Computed values

Q: What does rev-vdW-DF2 give for the band of the Si-H stretch of SiH3 bonded to O (the lower in wavenumber of 2 such; one mode per cell) at the reacting site before the step O-SiH3* + H2O → O-SiH2(OH)* + H2 (earlier: SiH3(NiPr2) binds at O-H and loses NiPr2 as HNiPr2) on hydroxylated α-cristobalite SiO2(101) (single silanols, 4.9 OH/nm²) (supercell cross-section 1.6 nm²)?
A: The average length of the stretching bonds is 1.497 Å.

Task: estimate the ωB97X-D3(BJ) result for gaseous ReS2 (name: rhenium disulfide).
Answer: distance from central Re to ligand S 2.087 Å and angle S-Re-S 129 degrees

Q: What does r2SCAN ΔSCF give for an In atom (with a share of the trapped electrons; neighbours O at 2.10, 2.17, 2.31 and 2.33 Å; nearest metal Zn at 2.57 Å; 1.66 Å from the defect) at an O vacancy (charge 0; the missing O was bonded to 3 In and 1 Zn; nearest metals In at 1.7 Å, Zn at 1.7 Å, In at 2.3 Å, In at 2.6 Å and Ga at 3.6 Å) in amorphous form of InGaZnO4 (remark: not checked against measurements; a learned potential made the glass)?
A: The In 3d core-level shift (CLS) from the mean In binding energy in the pristine film is -0.34 eV.

Q: What does ωB97M-V/SMD//B3LYP-D4 give for the second intermediate in the aqueous cleavage of the Si-O bond of Si(OH)3-OHf(OH)3 (a cluster model of a silicate of Hf) by OH⁻ (3 further explicit waters, etchant at 1 mol/L, associative path; at this point: adduct)?
A: The Si-O Wiberg bond order (bond to the leaving group) is 0.44, the charge of the central Si in Knizia's intrinsic atomic orbital scheme is 1.86 e and the IAO partial charge of the leaving oxygen atom is -0.83 e.

Task: estimate the BEEF-vdW on rev-vdW-DF2 geometries result for an ordered monolayer of the alkyne C8H6 (R-C≡CH → RCC* + ½ H2, R = phenyl) on clean Cu(111) single-crystal surface (grafting density 4.55 molecules/nm², 2 per simulation cell) (remark: not checked against measurements).
Answer: energy change per molecule on reaction of the gas with the uncoated surface (negative if energy is released) -0.57 eV and bare-substrate work function 4.99 eV

Task: estimate the transition-state theory on HSE06-D3(BJ)//r2SCAN+rVV10 result for the reaction N-H* + Ru(tmm)(CO)3 → N-Ru(CO)3(tmm·H)* (Ru(tmm)(CO)3 = tricarbonyl(trimethylenemethane)ruthenium) at a full inhibitor layer of CF3COOH (bound by CF3COOH + NH2* → C2O2F3* + NH3; 3.4 per nm²) on amorphous Si3N4 with 4.3 NH2 and 4.3 NH per nm² (1.16 nm² cell, gas at 10 Pa) (remark: not checked against measurements; from a constrained structure, not a true saddle; its edge-sharing tetrahedra may be unusually reactive; one patch of a glass that a learned potential made; the slab has a lower form; the true top may be higher; with estimated vibrations).
Answer: log10 of the first-order rate constant for reaction of the adsorbed species, in s⁻¹, at 250 °C -9.1

Q: What does DFT-r2SCAN give for an O atom (bonded to 3 In and 1 Zn; 3.07 Å from the defect) at an O vacancy holding one H (charge -1; as H on metal; the missing O was bonded to 3 In and 1 Ga; nearest metals In at 1.6 Å, In at 1.7 Å, In at 2.5 Å, In at 3.3 Å and In at 3.4 Å) in a-In–Ga–Zn–O with cation ratio In:Ga:Zn = 4:1:1 (remark: not checked against measurements; a learned potential made the glass; it may ionize in a larger cell; metals trap two of the electrons, and in HSE06 such forms are almost never as stable as charge +1; without the cell's charged background, about 0.2 eV higher per unit of positive charge; with the core hole its sign may differ)?
A: The initial-state O 1s core-level binding energy shift relative to the O average in the defect-free film is -0.26 eV and the O 1s binding energy shift without final-state effects, relative to the same atom in the absence of the defect is -0.22 eV.

Q: What does ωB97M-V//ωB97X-D3(BJ) give for the gas-phase ligand exchange NiCp2 + Al(CH3)3 → Ni(CH3)Cp + Al(CH3)2Cp (remark: not checked against measurements)?
A: The enthalpy change of the reaction at 298 K is 108.6 kJ/mol, the Gibbs free energy of reaction at 100 °C and 1 bar is 93.6 kJ/mol, the Gibbs free energy of reaction at 200 °C and 1 bar is 89.8 kJ/mol, the Gibbs free energy of reaction at 300 °C and 1 bar is 86.0 kJ/mol and the Gibbs free energy of reaction at 400 °C and 1 bar is 82.2 kJ/mol.

Q: What does r2SCAN+rVV10//rev-vdW-DF2 give for bond scission in CH2C(C)CHC* to give CH2CCHC* and a carbon adatom on Ru(0001) with a pre-existing oxygen adlayer of 9.8 atoms per nm² (cell cross-section 1.02 nm^2) (remark: the same calculation in rev-vdW-DF2 missed its lab check on clean surfaces' barriers; the layer rearranges into a higher form than its reference, and a lower one may exist; the barrier may be too high, as the path starts above the reactants' lowest state)?
A: The E_a from the adsorbed reactant is 2.08 eV and the reverse activation energy relative to the separately adsorbed products is 1.12 eV.

Q: What does DFT-HSE06 give for PdHg (P2_13) (r2SCAN-relaxed structure)?
A: The mean Fermi velocity v_F is 8.42 ×10⁵ m/s.

Q: What does ωB97M-V/SMD//B3LYP-D4 give for transition state 2 for aqueous-phase rupture of the Si–N bond by F⁻ in a Si(OH)3-NHCH3 cluster representing SiCN (3 further explicit waters, etchant at 1 mol/L, associative path; at this point: H transfer)?
A: The Si-N Wiberg bond order (bond to the leaving group) is 0.55, the charge of the central Si in Knizia's intrinsic atomic orbital scheme is 1.87 e and the IAO partial charge of the leaving nitrogen atom is -0.76 e.

Task: estimate the B2GP-PLYP-D3(BJ)//ωB97X-D3(BJ) result for the gas-phase dissociation LaCl2(NMe2) → LaCl2 + NMe2 (remark: not checked against measurements).
Answer: BDE at 0 K 3.72 eV